Task: estimate the r²SCAN result for the (100) surface plane of L21 Ru₂NbAl (outermost layer half a layer of Ru, subsurface NbAl).
Answer: mean of the two principal surface stresses (tension positive) 2.8 N/m

Task: estimate the r²SCAN result for the (101) surface plane of Dy₂Ni₂Al (space group Immm) (outermost layer half a layer of Ni, subsurface Dy).
Answer: mean of the two principal surface stresses (tension positive) 0.8 N/m

Task: estimate the r²SCAN result for the (210) surface plane of ZrCuGe (space group Pnma) (outermost layer Ge, subsurface Zr).
Answer: mean of the two principal surface stresses (tension positive) 2.3 N/m

Q: What does r²SCAN give for the (112) surface plane of SrMgGa₃ (space group I-4m2) (outermost layer Ga, subsurface SrMgGa)?
A: The mean of the two principal surface stresses (tension positive) is 1.0 N/m.

Task: estimate the r²SCAN result for the (210) surface of cubic SrSnO3 (space group Pm-3m) (ending in half a plane of SrO over SnO2).
Answer: mean of the two principal surface stresses (tension positive) 1.5 N/m

Task: estimate the r²SCAN result for the (201) surface plane of V₂MoO₈ (space group C2/m) (outermost layer half a layer of MoO, subsurface O).
Answer: mean of the two principal surface stresses (tension positive) 1.6 N/m

Q: What does r²SCAN give for the (100) surface plane of BaMgGe (space group P4/nmm) (outermost layer BaMgGe, subsurface BaMgGe)?
A: The mean of the two principal surface stresses (tension positive) is 0.3 N/m.

Q: What does r²SCAN give for the (211) surface plane of Cu₃(AsF₆)F₆ (space group Im-3m) (outermost layer half a layer of Cu, subsurface F)?
A: The mean of the two principal surface stresses (tension positive) is -0.1 N/m.

Task: estimate the r²SCAN result for the (010) surface plane of Mg₂Cu (space group Fddd) (outermost layer half a layer of Mg₂Cu₂, subsurface Mg).
Answer: mean of the two principal surface stresses (tension positive) 0.7 N/m

Task: estimate the r2SCAN+rVV10 result for the (20-1) surface of Tl2Hg3S4 (space group C2/c) (ending in Tl over S, Hg, Tl, HgS2 and S).
Answer: mean of the two principal surface stresses (tension positive) 0.4 N/m

Q: What does r2SCAN+rVV10 give for the (010) surface plane of SnGeS₃ (space group P2₁/c) (outermost layer S, subsurface Sn)?
A: The mean of the two principal surface stresses (tension positive) is 0.2 N/m.

Task: estimate the r²SCAN result for the (110) surface of GdB12 (space group Fm-3m) (ending in half a plane of GdB2 over 5 B).
Answer: mean of the two principal surface stresses (tension positive) 0.5 N/m

Task: estimate the r²SCAN result for the (101) surface plane of SrAuIn (space group Pnma) (outermost layer SrAu, subsurface Sr).
Answer: mean of the two principal surface stresses (tension positive) 0.3 N/m

Task: estimate the r²SCAN result for the (100) surface of Y2Co3Al9 (space group Cmcm) (ending in CoAl2 over Y).
Answer: mean of the two principal surface stresses (tension positive) 1.7 N/m

Task: estimate the r²SCAN result for the (010) surface of EuMoO4F (space group P21/c) (ending in O over O).
Answer: mean of the two principal surface stresses (tension positive) 0.5 N/m

Task: estimate the r²SCAN result for the (10-11) surface plane of BaZnSi (space group P6₃/mmc) (outermost layer half a layer of Ba, subsurface Zn).
Answer: mean of the two principal surface stresses (tension positive) 0.3 N/m

Task: estimate the r²SCAN result for the (100) surface plane of layered perovskite NaLaTiO₄ (outermost layer NaLaTiO₄, subsurface NaLaTiO₄).
Answer: mean of the two principal surface stresses (tension positive) 0.6 N/m

Task: estimate the r²SCAN result for the (10-10) surface of Sc5Ge3S (space group P63/mcm) (ending in Ge over Sc).
Answer: mean of the two principal surface stresses (tension positive) 1.0 N/m

Task: estimate the r²SCAN result for the (100) surface of BaPtAuSn2 (space group P4/nmm) (ending in BaPtAuSn2 over BaPtAuSn2).
Answer: mean of the two principal surface stresses (tension positive) 1.5 N/m

Task: estimate the r²SCAN result for the (110) surface plane of Nd₂Ni₂In (space group P4/mbm) (outermost layer half a layer of In, subsurface Nd).
Answer: mean of the two principal surface stresses (tension positive) 0.8 N/m

Task: estimate the r²SCAN result for the (201) surface of Sc2Ni2In (space group P4/mbm) (ending in Ni over Sc).
Answer: mean of the two principal surface stresses (tension positive) 1.1 N/m

Q: What does r²SCAN give for the (100) surface plane of ScGeO (space group P4/nmm) (outermost layer ScGeO, subsurface ScGeO)?
A: The mean of the two principal surface stresses (tension positive) is 0.9 N/m.

Task: estimate the r2SCAN+rVV10 result for the (110) surface plane of ordered Mg₀.₅Cd₀.₅Te (space group Pmc2₁) (outermost layer MgCdTe₂, subsurface MgCdTe₂).
Answer: mean of the two principal surface stresses (tension positive) 0.2 N/m

Task: estimate the r²SCAN result for the (111) surface plane of Sc₆Sn₂O (space group Fm-3m) (outermost layer half a layer of O, subsurface Sc₃Sn).
Answer: mean of the two principal surface stresses (tension positive) 0.3 N/m

Q: What does r²SCAN give for the (10-10) surface plane of ordered Sr₀.₅Ca₀.₅Au₂ (space group P6/mmm) (outermost layer 2 Au, subsurface SrCa)?
A: The mean of the two principal surface stresses (tension positive) is 1.1 N/m.

Q: What does r²SCAN give for the (101) surface plane of BaMg₂Ge₂ (space group I4/mmm) (outermost layer half a layer of Ba, subsurface Mg)?
A: The mean of the two principal surface stresses (tension positive) is 0.5 N/m.

Q: What does r²SCAN give for the (010) surface plane of Y₂MgZn₄ (space group C2/m) (outermost layer Y₂MgZn₄, subsurface Y₂MgZn₄)?
A: The mean of the two principal surface stresses (tension positive) is 1.3 N/m.

Q: What does r²SCAN give for the (010) surface plane of VSn₂ (space group Fddd) (outermost layer Sn, subsurface V₂Sn₂)?
A: The mean of the two principal surface stresses (tension positive) is 0.3 N/m.

Q: What does r²SCAN give for the (01-12) surface plane of NASICON CuTi₂(PO₄)₃ (outermost layer half a layer of Cu, subsurface O)?
A: The mean of the two principal surface stresses (tension positive) is 0.7 N/m.

Q: What does r2SCAN+rVV10 give for the (10-1) surface plane of BaIn₂As₂ (space group P2/m) (outermost layer In, subsurface In and In)?
A: The mean of the two principal surface stresses (tension positive) is 0.2 N/m.

Task: estimate the r2SCAN+U result for the (01-12) surface plane of NiSnF₆ (space group R-3) (outermost layer half a layer of F, subsurface 2 F and NiSn).
Answer: mean of the two principal surface stresses (tension positive) 0.2 N/m

Task: estimate the r²SCAN result for the (112) surface plane of Pt₂HfSi (space group Cmcm) (outermost layer PtSi, subsurface PtHf).
Answer: mean of the two principal surface stresses (tension positive) 2.0 N/m